Calculated properties

formula, system, theory, remark, reaction energy without zero-point or thermal corrections [eV], reaction free energy at 200 °C with each gas at 1 bar [eV], reaction free energy at 300 °C with each gas at 1 bar [eV], reaction free energy at 400 °C with each gas at 1 bar [eV]
the reaction IrCp(CO)2(g) + SiHCl3(g) + 3/2 H2(g) → IrSi(s) + CpH(g) + 2 CO(g) + 3 HCl(g), -, optB88-vdW//rev-vdW-DF2, "this method missed its lab check, putting depositions too far uphill", 2.21, 0.41, 0.04, -0.31
reaction 7/2 [Al(N(CH3)2)3]2(g) + 3 [CuCl]3(g) → Cu9Al4(s) + 3 AlCl3(g) + 21 CH3NCH2(g) + 21/2 H2(g), -, optB88-vdW//rev-vdW-DF2, "this method missed its lab check, putting depositions too far uphill", 24.66, 0.07, -4.23, -8.55
the reaction Co(acac)3(g) + 1/3 Si3H8(g) → CoSi(s) + 9/4 CH3CHCHC(CH3)O(g) + 15/4 CO(g) + 17/6 H2(g), acac: acetylacetonate, rev-vdW-DF2, "this method missed its lab check, putting depositions too far uphill", 5.06, -1.22, -2.37, -3.51
net ALD reaction TaF5(g) + 13/4 SiH3CH3(g) → TaSi2(s) + 13/4 CH4(g) + 13/4 H2(g) + 5/4 SiF4(g), -, optB88-vdW//rev-vdW-DF2, "this method missed its lab check, putting depositions too far uphill", -3.14, -4.49, -4.78, -5.07
the reaction 1/2 [RhCl3]2(g) + 3/2 HCHO(g) → Rh(s) + 3/2 CO(g) + 3 HCl(g), -, optB88-vdW//rev-vdW-DF2, "this method missed its lab check, putting depositions too far uphill", -0.94, -2.70, -3.02, -3.33
the reaction Rh(acac)3(g) + Al(C2H5)3(g) → RhAl(s) + 3 CH3CHO(g) + 6 C2H4(g) + 3 CO(g), acac: acetylacetonate, rev-vdW-DF2, "this method missed its lab check, putting depositions too far uphill", 6.76, -1.67, -3.24, -4.80
reaction 11/3 TiSi2(s) + Ti(N(CH3)2)4(g) → 22/3 SiC(s) + 2/3 TiC(s) + 4 TiN(s) + 12 H2(g), -, RPBE//rev-vdW-DF2, "this method missed its lab check, putting depositions too far uphill", -4.33, -12.15, -13.23, -14.34
net ALD reaction MoCl5(g) + 13/4 SiH3N(CH3)2(g) → MoSi2(s) + 13/2 H2(g) + 13/4 CH3NCH2(g) + 5/4 SiCl4(g), -, optB88-vdW//rev-vdW-DF2, "this method missed its lab check, putting depositions too far uphill", 0.36, -4.05, -4.81, -5.58
reaction MoO2I2(g) + 3/2 N2H4(g) → Mo(s) + 3/2 N2(g) + 2 H2O(g) + 2 HI(g), -, RPBE//rev-vdW-DF2, "this method missed its lab check, putting depositions too far uphill", 0.22, -2.12, -2.53, -2.93
reaction WCl5(g) + 9/2 SiH2I2(g) → WSi2(s) + 5/2 SiCl2(g) + 9 HI(g), -, rev-vdW-DF2, "this method missed its lab check, putting depositions too far uphill", 4.86, 0.72, -0.03, -0.79
reaction 3 PtSi(s) + Pt(CH3)2(CO)2(g) → 2 Pt2Si(s) + SiO2(s) + 5/2 C(s) + 3/2 CH4(g), -, r2SCAN+rVV10//rev-vdW-DF2, "this method missed its lab check, putting depositions too far uphill", -8.69, -8.19, -8.09, -7.99
reaction 2 Al(CH3)2Cl(g) + 1/3 [CuI]3(g) → Cu(s) + Al(CH3)2I(g) + Al(CH3)Cl2(g) + CH3(g), -, r2SCAN+rVV10//rev-vdW-DF2, "this method missed its lab check, putting depositions too far uphill", 0.70, 0.26, 0.18, 0.11